First-principles data

HSE06 predicts that a Si vacancy near the interface of HfO2/SiO2 on Si(001) (7.2 Å into the Si from interface 1, the upper (001) face of Si against SiO2, at a site bonded to 4 Si) (remark: one site in one model; a nearby site is lower; a lower state of another sort isn't counted; the defect moves or rebonds away from this site; this method missed its lab check; includes rebonding) has a vertical (Franck–Condon) transition level from charge state 0 to -1, above E<sub>V</sub> of Si of 0.99 eV, a relaxation energy after the vertical transition from charge 0 to -1 of 0.47 eV, a vertical (Franck–Condon) transition level from charge state -1 to 0, above E<sub>V</sub> of Si of 0.34 eV, a relaxation energy after the vertical transition from charge -1 to 0 of 0.18 eV and a mass-weighted displacement ΔQ between charge states 0 and -1 of 10.0 amu^½ Å.
HSE06 predicts that As on Si's site near the interface of Si4O5N2 on Si(001) (1.6 Å into the amorphous Si4O5N2 from interface 2, at a site bonded to 1 N + 3 O) (remark: one site in one model; includes a wider rearrangement of the stack; not converged with the cell's size; this method missed its lab check; includes rebonding) has a vertical (Franck–Condon) transition level from charge state 0 to +1, above E<sub>V</sub> of Si of -0.04 eV, a relaxation energy after the vertical transition from charge 0 to +1 of 0.67 eV and a mass-weighted displacement ΔQ between charge states +1 and 0 of 19.3 amu^½ Å.
HSE06 predicts that a silicon vacancy near the interface between SiO<sub>2</sub> and Si(001) in model 3 (depth 2.1 Å in Si (interface 1), site coordinated by 4 Si) (remark: one site in one model; the defect moves or rebonds away from this site; includes a wider rearrangement of the stack; its rebonding leaves an atom further out short of a bond; this method missed its lab check; includes rebonding) has a vertical (Franck–Condon) transition level from charge state +1 to 0, above E<sub>V</sub> of Si of 1.22 eV, a relaxation energy after the vertical transition from charge +1 to 0 of 0.76 eV and a mass-weighted displacement ΔQ between charge states +1 and 0 of 10.8 amu^½ Å.